DFT results

* SrGe₂O₅ (space group Pbam): HSE06 net magnetic moment μ 0.00 Bohr magnetons per atom
* vanadium monoxide (space group P6₃/mmc), transition: Néel: r²SCAN+U fit to orders Weiss constant from a fit to ordered spin states -2759 K